First-principles data

r2SCAN meta-GGA run on Ca3Cu4Si4 (Immm, no. 71) finished: N(EF) = 0.38 per eV per atom
r2SCAN meta-GGA run on ZnBe2Cl6 (C2/c) finished: average QTAIM atomic volume of Zn = 12.3 Å³, average QTAIM atomic volume of Be = 1.8 Å³, average QTAIM atomic volume of Cl = 31.3 Å³
r2SCAN meta-GGA run on GaPO2S2 (C2) finished: atomic volume = 18.9 A^3/atom
r2SCAN meta-GGA run on Pu4Sn3O4 (I4/mmm) finished: average QTAIM atomic volume of Pu = 20.2 Å³, average QTAIM atomic volume of Sn = 33.1 Å³, average QTAIM atomic volume of O = 12.1 Å³
r2SCAN meta-GGA run on CrInPt6 (P4/mmm, no. 123) finished: calculated band-gap energy (incl. SOC) = 0.00 eV
r2SCAN meta-GGA run on CuGa (C2/m, no. 12) finished: unscreened Drude plasma energy = 7.63 eV, smallest eigenvalue of the unscreened plasma frequency tensor = 7.30 eV, energy of the lowest-lying plasmon = 14.35 eV, −ε1/ε2 at 633 nm = 0.52, opaque-surface solar absorptance α_sol = 29 %, fraction of daylight transmitted by a 10-nm-thick film = 16 %
r2SCAN meta-GGA run on Ba2CeN4Th (P2/m, no. 10) finished: distance between the nearest cerium and nitrogen atoms = 2.47 Å, distance between the nearest thorium and nitrogen atoms = 2.50 Å, distance between the nearest barium and nitrogen atoms = 2.90 Å
r²SCAN+rVV10 run on Cs2NaS4Sb (Fddd, no. 70) finished: average QTAIM atomic volume of Cs = 42.4 Å³, average QTAIM atomic volume of Na = 9.4 Å³, average QTAIM atomic volume of Sb = 18.9 Å³, average QTAIM atomic volume of S = 39.6 Å³
r2SCAN meta-GGA run on Rb2Cu(SO4)2·6H2O (P21/c, no. 14) finished: modulus of rigidity = 10.2 GPa, Young's modulus E = 27.1 GPa, negative ratio of transverse to axial strain = 0.33, density = 2.61 g/cm³, bulk modulus of elasticity = 26.6 GPa, A^U = 0.79; vs measured: density = 2.57 g/cm³
r²SCAN+rVV10 run on CuSnTe2 (P2/m) finished: position of the reflectivity dip = 720 nm, R_min at the reflectivity dip = 42 %
r²SCAN+rVV10 run on Br8MgPb3 (R-3m, no. 166) finished: m*_DOS (electrons) = 1.6 m_e, effective DOS Nc (T = 300 K) = 5.3e+19 per cm³, energy difference between the first and second conduction bands = 0.29 eV, hole eff. mass = 2.1 m_e, hole DOS effective mass = 5.3 m_e, effective density of states at the valence band edge at room temperature = 3.1e+20 per cm³
r2SCAN meta-GGA run on AlFe8Sc3 (R3m, no. 160) finished: average QTAIM atomic volume of Sc = 10.9 Å³, average QTAIM atomic volume of Fe = 15.5 Å³, average QTAIM atomic volume of Al = 13.9 Å³
r2SCAN meta-GGA run on CIn2Rh6 (Fm-3m, no. 225) finished: imaginary part of the interband dielectric function at 3 eV = 12, imaginary part of the interband dielectric function at 5 eV = 7.8
r2SCAN meta-GGA run on Cd3SiO5 (P4/nmm) finished: compression modulus = 140 GPa
r2SCAN meta-GGA run on Ni3Sn2 (R-3m, no. 166) finished: EFG Vzz (Ni) = -2.97 ×10²¹ V/m², EFG asymmetry parameter η at the Ni site = 0.03, magnitude of CQ(Ni) = 11.6 MHz, Ni NQR frequency ν_NQR (highest line) = 5.81 MHz
r2SCAN meta-GGA run on Ag3F4Na (Pmmn, no. 59) finished: EFG Vzz (Na) = -0.46 ×10²¹ V/m², EFG asymmetry parameter η at the Na site = 0.78, magnitude of CQ(Na) = 1.16 MHz, Na NQR frequency ν_NQR (highest line) = 0.635 MHz